Calculated properties

According to RPBE//r²SCAN+rVV10, the reaction MeSO3H → O3SMe* + H* (by O-H scission; MeSO3H = methanesulfonic acid) on bare (111) face of copper (0.88 nm² cell) (remark: not checked against measurements) has a ΔE$_{rxn}$ (separated reactants → adsorbed products, surface annealed) of 0.00 eV.
According to rev-vdW-DF2//r²SCAN+rVV10, the reaction Ru(tmm)(CO)3 → Ru(tmm)(CO)2* + CO (Ru(tmm)(CO)3 = tricarbonyl(trimethylenemethane)ruthenium) at a full inhibitor layer of CF3COOH (bound by CF3COOH + OH* → C2O2F3* + H2O; 3.4 per nm²) on amorphous SiO$_2$ with 4.1 OH/nm² (1.45 nm² cell) (remark: not checked against measurements; one patch of a glass that a learned potential made; the separated products may be too high; the slab has a lower form) has a reaction energy between isolated reactants and isolated products of 1.90 eV.
According to optB88-vdW//rev-vdW-DF2, the reaction SiN(CH3)2* → N(CH3)2* + Si* on Ru/Si-terminated CsCl-type RuSi(110) (remark: not checked against measurements) has a ΔE$_{rxn}$ (species adsorbed separately) of 1.01 eV.
According to RPBE//r²SCAN+rVV10, the reaction Mg(C5H5)2(g) + NH2* → NH(MgC5H5)* + C5H6(g) (exchange with a surface group; the two bonds swap partners) at a surface In atom on otherwise bare InN(10$\bar{1}$0) (a neighbouring N bears H, 1.61 nm² cell) (remark: not checked against measurements; the surface rearranged as it relaxed) has an energy of the separated products relative to the separated reactants of 0.10 eV, an E$_{rxn}$ with the gaseous product still adsorbed, relative to the separated reactants of 0.14 eV and a desorption energy of the gas-phase product of -0.04 eV.
At the r²SCAN+rVV10//rev-vdW-DF2 level, the elementary step *Al(CH$_3$CH(CH$_2$)CH$_3$)2I → *Al(CH$_3$CH(CH$_2$)CH$_3$)I + *CH$_3$CH(CH$_2$)CH$_3$ over the Al-terminated Al$_3$Ti (110) facet (remark: this method puts whole depositions too far uphill) shows a ΔE$_{rxn}$ (species adsorbed separately) of -0.20 eV.
According to rev-vdW-DF2//r²SCAN+rVV10, the reaction CHO2* → H* + CO2 at a full inhibitor layer of HCOOH (bound by HCOOH → CHO2* + ½ H2; 7.2 per nm²) on bare (110) face of molybdenum (1.54 nm² cell) (remark: r2SCAN+rVV10 missed its lab check on layers' densities and losses) has a reaction energy with products adsorbed of 0.73 eV, a reaction energy including product desorption of 1.82 eV and an E$_{des}$ of the gaseous product of 1.09 eV.
At the rev-vdW-DF2//r²SCAN+rVV10 level, the reaction Cl* + H* → HCl(g) (recombinative desorption) at neighbouring atoms of two dimers in one row (Si-Cl and Ge-H) on H-terminated Si(001)-(2×1) except at the reaction site (2.36 nm² cell) (remark: not checked against measurements) shows an energy of reaction to the separated products of 2.74 eV, a reaction energy ΔE before by-product desorption, products adsorbed of 2.33 eV and a desorption energy of the gas-phase product of 0.41 eV.
At the r²SCAN+rVV10//rev-vdW-DF2 level, *CHCHCHC(CH)CHC → *CCHCHC(CH)CHC + *H over Rh(111) (remark: not checked against measurements; the slab's lower magnetic state isn't used) shows a ΔE$_{rxn}$ (species adsorbed separately) of -0.21 eV.